Calculated properties

compound; space group; functional; computed E_g,dir − E_g (GLLB-SC) [eV]
ordered GeSe0.5S0.5; Pmc21, No. 26; GLLB-SC; 0.07
Sb3Te6Y; P21/m, No. 11; GLLB-SC; 0.10